First-principles data

Task: estimate the r2SCAN result for Ag$_2$POF$_5$ (space group Imm2).
Answer: mean atomic volume 15.7 Å³/atom

Task: estimate the MACE-MPA-0 (machine-learned potential) result for tetragonal NdCuGa$_3$ (space group No. 107).
Answer: E$_f$ -0.54 eV atom⁻¹

Q: What does HSE06 give for InCdCu$_2$Ag$_2$Sc$_2$ (space group P-4m2)?
A: The bulk modulus B is 91 GPa.

Q: What does PBEsol give for PtTiSi (space group P-62m)?
A: The stiffness matrix element C44 is 110.6 GPa, the VRH Poisson's ratio is 0.289, the longitudinal sound speed in the polycrystalline material is 5.752 km s⁻¹, the polycrystalline transverse sound velocity is 3.134 km s⁻¹ and the Debye temperature from elastic wave velocities is 425.8 K.

Task: estimate the PBEsol result for PbHgTe$_2$ (space group P6$_3$mc).
Answer: mean atomic volume 39.8 Å³/atom

Q: What does PBEsol give for rock-salt KBr (space group Fm-3m) (-3% uniaxial strain along [111])?
A: The E$_{strain}$ is 1.331 meV per atom and the σ$_{uniaxial}$ (tensile > 0) is -0.371 GPa.

Q: What does r2SCAN-L give for AlCr (space group Pm-3m)?
A: The density of states within about 0.4 eV of the Fermi energy is 0.912 states/eV per atom and the highest spin magnetic moment among all atomic sites is 3.239 μ_B.

Task: estimate the HSE06 result for I (space group I4/mmm).
Answer: density of states within about 0.2 eV of the Fermi energy 0.417 states/eV per atom

Q: What does LDA give for YGe$_2$ (space group I4$_1$/amd) (-2% biaxial strain in the (001) plane)?
A: The density of states within about 0.2 eV of the Fermi energy is 0.340 states/eV per atom, the E$_{strain}$ is 9.193 meV per atom and the average in-plane stress (tensile positive) is -3.641 GPa.

Q: What does PBEsol give for CrV$_6$Ge (space group R-3)?
A: The calculated VBM–CBM gap is 0.00 eV.

Task: estimate the HSE06 result for PdCuAg$_2$K$_2$S$_4$ (space group Cm) (on the lattice of K2Na2CuPdS4) (remark: doubtful: a control may not isolate what it is meant to, or may not be quite as described).
Answer: density of states within about 0.2 eV of the Fermi energy 0.196 states/eV per atom

Task: estimate the PBEsol+SOC result for K2MoF6 (space group P-3m1).
Answer: net magnetic moment μ 0.22 μB/atom